[r²SCAN+SOC] ordered Ba1.5Ca0.5Mg(101) [P4/mmm], 8.2 Å thick layer: E_surf = 0.46 J m⁻²
[rMS-RPBEl] Hg2SiS4 [I-42m], (100) surface, 8.7 Å film (remark: doubtful: it includes the strain energy of another functional's geometry): E_surf = -0.01 J m⁻²
[r²SCAN+rVV10] ScGa2AlO6(001) [C2/c], 7.7 Å thick layer: E_surf = 1.75 J m⁻²
[HSE06 hybrid DFT] MnCoGe(001) [Pnma], 10.5 Å thick layer (remark: doubtful: it includes the strain energy of another functional's geometry): E_surf = 1.47 J m⁻²
[DFT-LDA] RbK3Na2As2(11-20) [P3m1], 10.6 Å thick layer (remark: doubtful: it includes the strain energy of another functional's geometry): E_surf = 0.36 J m⁻²
[DFT-LDA] SrAuGa2Sn [Imm2], (100) surface, 4.4 Å film (remark: doubtful: it includes the strain energy of another functional's geometry): E_surf = 0.98 J m⁻²
[vdW-DF3-opt2] Y6In5Ga(100) [Cmmm], 7.8 Å thick layer (remark: doubtful: it includes the strain energy of another functional's geometry): E_surf = 1.10 J m⁻²
[HSEsol] α-uranium disilicide(100), 5.8 Å thick layer (remark: doubtful: it includes the strain energy of another functional's geometry): E_surf = 1.82 J m⁻²
[PET-OMat-S (machine-learned potential)] LiInS2 [Pna21], (100) surface, 3.4 Å film: E_surf = 0.35 J m⁻²
[PET-OMAD-S (machine-learned potential)] LiSn3BiTe5(11-20) [R3m], 8.8 Å thick layer: E_surf = 0.31 J m⁻²
[HSE06 hybrid DFT] RuCu2Al6 [P-3m1], (10-10) surface, 10.5 Å film (remark: doubtful: it includes the strain energy of another functional's geometry): E_surf = 1.59 J m⁻²
[HSE06 hybrid DFT] Ti3MoCo2Si3(010) [Amm2], 10.7 Å thick layer (remark: doubtful: it includes the strain energy of another functional's geometry): E_surf = 2.83 J m⁻²
[GGA-PBEsol] ordered Sr0.2Ca0.8O(010) [C2/m], 5.1 Å thick layer: E_surf = 1.63 J m⁻²
[GGA-PBEsol] Sc2ZrZn [P4/mmm], (110) surface, 9.0 Å film: E_surf = 1.40 J m⁻²
[r²SCAN+D3(BJ)] Cu2HgSiS3Se [Cm], (010) surface, 15.5 Å film: E_surf = 0.69 J m⁻²
[PET-OMat-S (machine-learned potential)] Y5Te(110) [P4/mmm], 10.7 Å thick layer: E_surf = 0.67 J m⁻²